{"compound": "α-cristobalite SiO2(101) surface with a single-silanol density of 4.9 nm⁻²", "system": "reaction O-InMe(dmp)* + O3 → O-In(dmp)(OOOMe)* (oxidant's insertion; following O-H* + InMe2(dmp) → O-InMe(dmp)* + CH4; the grafted In is bonded to one O of the surface; dmp = 3-dimethylaminopropyl), 1.63 nm² supercell", "method": "r2SCAN+rVV10", "length of the newly formed In-O bond in the product [Å]": 2.08, "length of the newly formed C-O bond in the product [Å]": 1.42}
{"compound": "hydroxylated wurtzite ZnO(0001), with 5.6 bridging OH per nm²", "system": "reaction O-InCl2* + H2O → O-InCl(OH)* + HCl (co-reactant's ligand exchange; following O-H* + InCl3 → O-InCl2* + HCl; the grafted In is bonded to one O and one OH of the surface), 1.08 nm² cell", "method": "r2SCAN+rVV10", "remark": "the polar slab has an unscreened field", "length of the newly formed In-O bond in the product [Å]": 2.10}